Calculated properties

Sc₂Se₂Te, atomically thin sheet | DFT-LDA | hole eff. mass (directional harmonic avg.) 0.161 m_e | mean 2D Young's modulus 78.31 N/m
cubic Y2O3 (Ia-3), +2.4% biaxial strain in the (001) plane | DFT (r2SCAN) (remark: doubtful) | hole eff. mass (directional harmonic avg.) 1.883 m_e | E_strained − E_unstrained 10.98 meV per atom
ordered Cd₀.₂Zn₀.₈Se (No. 119), under biaxial strain of -1.2% in the (001) plane | DFT (PBE) | hole eff. mass (directional harmonic avg.) 0.205 m_e | E_strained − E_unstrained 1.685 meV per atom | average in-plane stress (tensile positive) -0.816 GPa
HgBr (I4/mmm) | rev-vdW-DF2 | hole eff. mass (directional harmonic avg.) 0.656 m_e
cubic PbHfO₃ | PW91 (remark: doubtful) | hole eff. mass (directional harmonic avg.) 0.518 m_e
LaScBr₄Cl₂ (No. 6), ε_[001] = -0.75%, uniaxial | DFT (PBEsol) (remark: doubtful) | hole eff. mass (directional harmonic avg.) 1.576 m_e
HfZr2S3Se3 (P3m1) | LDA (VWN) | hole eff. mass (directional harmonic avg.) 0.275 m_e
3R-MoSSe, ε_[11-20] = +2%, uniaxial | PBE+D3(BJ) | hole eff. mass (directional harmonic avg.) 0.717 m_e | E_strained − E_unstrained 4.013 meV per atom | uniaxial normal stress (compression negative) 3.551 GPa
ordered Sr₀.₅Ca₀.₅S (No. 123) | PBEsol+D3 | hole eff. mass (directional harmonic avg.) 0.460 m_e | Hill-averaged shear modulus GH 38.50 GPa | Hill-averaged Young's modulus 94.66 GPa | elastic constant C11 106.8 GPa | elastic constant C12 50.03 GPa
phosgenite-type Pb₂CO₃Br₂, at 7.5 GPa | DFT (r2SCAN) | hole eff. mass (directional harmonic avg.) 0.672 m_e
WSSe (No. 8), under biaxial strain of -1.6% in the (100) plane | PBE+D3(BJ) | hole eff. mass (directional harmonic avg.) 0.843 m_e | E_strained − E_unstrained 8.360 meV per atom | average in-plane stress (tensile positive) -4.510 GPa
anatase HfO₂ | DFT (PBE) (remark: doubtful) | hole eff. mass (directional harmonic avg.) 1.117 m_e